MACE-MPA-0 (machine-learned potential) gives Ru3GaC (Pm-3m) a ΔHf of 0.1 eV/atom.
GW (G0W0 from HSE06) gives SnZrPb2O6 (P4/mmm) a computed min. direct gap of 3.587 eV and a median optical transition energy of 7.287 eV.